Simulation summary

Q: What does r²SCAN give for Pt3Ag [P-6m2]?
A: The density of states within about 0.4 eV of the Fermi level is 1.032 states/eV per atom.